Ba$_{2}$O$_{12}$Sr$_{2}$TlV$_{3}$ (I4$_{1}$/acd) / HSE / calculated band gap: 4.13 eV
As$_{4}$BeIn$_{6}$Se$_{4}$ (P$\bar{4}$2m) / r2SCAN+rVV10 / calculated band gap: 0.68 eV
AuAsI (P-1) / HSE / calculated band gap: 1.14 eV
Mg8Se2S13 (R3) / HSE / calculated band gap: 3.12 eV
CdCl$_{6}$In$_{2}$ (P312) / HSE / calculated band gap: 3.13 eV
HfN$_{4}$Zr$_{2}$ (I$\bar{4}$2d) / HSE / calculated band gap: 1.64 eV
CsHf$_{2}$LaNi$_{3}$Te$_{6}$ (P31m) / HSE / calculated band gap: 1.41 eV
BeLiN (P2$_{1}$/c) / vdW-DF3-opt2 / calculated band gap: 2.82 eV